Calculated properties

compound	symmetry	case	functional	result
sodium nickel oxide (Na2NiO2)	Immm, orthorhombic	-	HSEsol	calculated minimum direct band gap 3.550 eV
strontium hafnium iridium oxide (Sr2HfIrO6)	C2/m, monoclinic	-	HSE06	atomic volume 12.9 Å3/atom
BAl4P4As	I-4, tetragonal	-	PBEsol	calculated minimum direct band gap 1.644 eV
Ta2WS2Se4	P3m1, trigonal	-	r2SCAN+D3(BJ)	density ρ 8.031 g/cm³; average nearest-neighbour interatomic distance 2.531 Å; lattice constant a 3.353 Å; c 19.66 Å; mean distance between the tungsten site and the 6 closest atoms 2.451 Å
Sn2GeO3	C2/c, monoclinic	-	r2SCAN	mean distance between the oxygen site and the 6 closest atoms 2.418 Å
GePb3	Pmmn, orthorhombic	-	OFR2	calculated band-gap energy 0.00 eV
AuCuBi2O2S2	P-4m2, tetragonal	lattice parameters set to AgCuBi2O2S2 values	rev-vdW-DF2	median photon energy of the optical transitions 3.621 eV
Ge3Sn3Si2	Cm	+0.5% biaxial strain in the (001) plane	MACE-MPA-0 (machine-learned potential)	energy difference ΔE with respect to the unstrained lattice 0.292 meV/atom; mean biaxial stress (tension positive) 0.350 GPa
cobalt nickel nitride (Co4Ni4N)	I4/mmm, tetragonal	+1.2% axial strain in the [001] direction	PBEsol	near-Fermi-level density of states (DOS, window half-width ≈ 0.2 eV) 1.386 states/eV per atom; spin polarisation in the vicinity of the Fermi level -60.21 %; maximum site-projected spin moment 1.243 Bohr magnetons; energy difference ΔE with respect to the unstrained lattice 1.091 meV/atom; uniaxial tensile stress (negative in compression) 3.014 GPa
TaSi2C3	P3m1, trigonal	P = 6 GPa	r2SCAN	atomic volume 11.3 Å3/atom
cadmium lead telluride (CdPbTe2)	P4/mmm, tetragonal	-	PET-OMAD-S (machine-learned potential)	bulk modulus 45 GPa
manganese palladium phosphide (MnPdP)	Pmmn, orthorhombic	++−− spin pattern	LDA	maximum site-projected spin moment 1.273 Bohr magnetons